| formula | space group | system | theory | remark | result |
|---|---|---|---|---|---|
| PdPtSi | Pm, monoclinic | - | OFR2 | - | electronic DOS in a window of about ±0.4 eV centered on the Fermi energy 0.220 states/eV per atom |
| VHf$_3$Se$_6$Te$_2$ | Pm, monoclinic | ultrathin sheet, 2 monolayers | HSE06+D3(BJ) | - | electronic DOS in a window of about ±0.2 eV centered on the Fermi energy 0.225 states/eV per atom; spin polarization near the Fermi level 36.56 %; maximum local spin moment 1.823 μ_B |
| Pd3InSn2 | Cmcm | (100) surface, 12.2 Å film | SOGGA | doubtful: it includes the strain energy of another functional's geometry | γ$_{surf}$ 1.26 J m-2 |
| Ba2SrSTeSe | Pm | - | r²SCAN | - | isotropic aggregate V$_S$ 2.243 km s⁻¹; Θ$_D$ (elastic) 224.7 K |
| In$_2$ScRbCl$_6$ | R3, rhombohedral | neutral Rb monovacancy, 40-site supercell, all Δμ = 0 relative to the elemental phases | MACE-MPA-0 (machine-learned potential) | - | formation energy 2.62 eV |
| RbSb | P2$_1$2$_1$2$_1$, orthorhombic | substitutional Sn impurity at the Sb site (7-fold site), substituted fraction x = 1/16 | r2SCAN+rVV10 | - | net μ$_{spin}$ per cell 1 μ_B; maximum local spin moment 0.250 μ_B |
| Ta4ZnC2P | P-6m2 | In substituting for Zn, 1 in 4 | HSE06 | - | electronic DOS in a window of about ±0.4 eV centered on the Fermi energy 0.265 states/eV per atom |
| HfNbMnCo | F-43m | - | SevenNet-0 (machine-learned potential) | - | K$_0$ 191 GPa |
| GeSe | R-3m | sheet, 4 layers | WC | - | directionally averaged hole effective mass (harmonic mean) 0.349 mₑ |
| BaY2O4 | Fd-3m | neutral Y interstitial, 28-atom cell | r2SCAN+D3(BJ) | doubtful | net μ$_{spin}$ per cell 0.963 μ_B |
| hexagonal Mn$_3$Ge | P6$_3$/mmc, hexagonal | substitutional Co impurity at the Ge site, substituted fraction x = 1/6 | PBEsol+DMFT | - | maximum dynamically screened moment of a d shell in the paramagnetic state 2.547 μ_B; maximum equal-time d-shell moment 3.023 μ_B |
| Co$_2$SrGeP | I4mm, tetragonal | substitutional Zn impurity at the Ge site, substituted fraction x = 1/5 | BEEF-vdW | doubtful: it includes the strain energy of another functional's geometry | ΔE$_{sub}$ 0.66 eV |